First-principles data

With HSE06, we obtain for aluminum substituting for carbon in 10H-SiC (space group #156) (1b position, fractional coordinates 1/3, 2/3, 0.18) an E(+3/+2) - E_VBM of 0.11 eV, an E(+2/+1) - E_VBM of 0.71 eV and an E_CBM - E(+2/+1) of 2.19 eV.

With HSE06, we obtain for S on As's site in ZnGaAsS (space group R3m) an E(+1/0) - E_VBM of 1.90 eV and an E_CBM - E(+1/0) of 0.02 eV.

Calculations on F on Se's site in HgZn2Se3 (space group Cc) (site 4a at 0.14 0.09 0.4) with HSE06 yield an E(+1/-1) - E_VBM of 1.26 eV and an E_CBM - E(+1/-1) of 0.18 eV.

With HSE06, we obtain for sulfur substituting for oxygen in monoclinic Bi2 O9 Se3 (space group #14) (Wyckoff 4e, x = 0.06, y = 0.05, z = 0.43) an E(+4/0) - E_VBM of 1.55 eV and an E_CBM - E(+4/0) of 3.23 eV.

With r2SCAN with HSE06 band edges, we obtain for phosphorus substituting for nitrogen in rhombohedral C1 Ca1 N2 (space group #166) (remark: further charges may be stable) an E(+1/0) - E_VBM of 0.89 eV and an E_CBM - E(+1/0) of 3.93 eV.

Calculations on In on Ag's site in AgIn5S8 (space group F-43m) with HSE06 (remark: further charges may be stable) yield an E(+2/+1) - E_VBM of 0.90 eV, an E_CBM - E(+2/+1) of 0.05 eV, an E(+1/0) - E_VBM of 0.94 eV and an E_CBM - E(+1/0) of 0.01 eV.

With r2SCAN with HSE06 band edges, we obtain for phosphorus substituting for silicon in LaSiBO₅ stillwellite (space group #144) an E(+1/-1) - E_VBM of 4.80 eV, an E_CBM - E(+1/-1) of 2.38 eV, an E(-1/-3) - E_VBM of 5.82 eV and an E_CBM - E(-1/-3) of 1.36 eV.

With HSE06, we obtain for Ga on Be's site in Be(H2PO2)2 (space group P41212) an E(+1/0) - E_VBM of 4.71 eV, an E_CBM - E(+1/0) of 2.81 eV, an E(0/-1) - E_VBM of 4.83 eV and an E_CBM - E(0/-1) of 2.69 eV.

With r2SCAN with HSE06 band edges, we obtain for sulfur substituting for fluorine in orthorhombic magnesium fluoride (MgF₂) (space group #60) (remark: further charges may be stable) an E(+3/+1) - E_VBM of 2.40 eV, an E_CBM - E(+3/+1) of 7.26 eV, an E(+1/0) - E_VBM of 3.64 eV, an E_CBM - E(+1/0) of 6.02 eV, an E(0/-1) - E_VBM of 5.74 eV and an E_CBM - E(0/-1) of 3.92 eV.

With r2SCAN with HSE06 band edges, we obtain for nitrogen substituting for tellurium in orthorhombic platinum tin telluride (PtSnTe) (space group #29) (remark: further charges may be stable) an E(+1/-1) - E_VBM of 0.03 eV and an E_CBM - E(+1/-1) of 0.13 eV.

With HSE06, we obtain for a selenium interstitial in cubic ordered Mg₀.₇₅Zn₀.₂₅Se (space group #215) an E(+2/+1) - E_VBM of 0.12 eV, an E_CBM - E(+2/+1) of 3.13 eV, an E(+1/0) - E_VBM of 0.39 eV, an E_CBM - E(+1/0) of 2.86 eV, an E(0/-2) - E_VBM of 2.70 eV and an E_CBM - E(0/-2) of 0.55 eV.

With r2SCAN with HSE06 band edges, we obtain for a hydrogen interstitial in K2NiF4-type Sr₂SnO₄ (space group #139) an E(+1/-1) - E_VBM of 3.40 eV and an E_CBM - E(+1/-1) of 1.11 eV.

With r2SCAN with HSE06 band edges, we obtain for Mg on Ga's site in BaNdGaO4 (space group P212121) (remark: 4f levels left out) an E(0/-1) - E_VBM of 1.17 eV and an E_CBM - E(0/-1) of 4.31 eV.

With DD-RSH-CAM, we obtain for O vacancy in Ba2OSe (space group Pmn21) (remark: further charges may be stable) an E(+2/+1) - E_VBM of 1.77 eV, an E_CBM - E(+2/+1) of 1.86 eV, an E(+1/0) - E_VBM of 2.87 eV and an E_CBM - E(+1/0) of 0.76 eV.

With r2SCAN with HSE06 band edges, we obtain for interstitial O in Nd(IO3)3 (space group P21/c) (remark: 4f levels left out) an E(+2/+1) - E_VBM of 1.29 eV, an E_CBM - E(+2/+1) of 3.62 eV, an E(+1/0) - E_VBM of 1.43 eV, an E_CBM - E(+1/0) of 3.47 eV, an E(0/-2) - E_VBM of 2.40 eV and an E_CBM - E(0/-2) of 2.50 eV.

Calculations on a fluorine–phosphorus defect pair (F_O–P_Si) in tetragonal O4 Si1 Zr1 (space group #141) with PBE0 yield an E(+2/0) - E_VBM of 4.25 eV.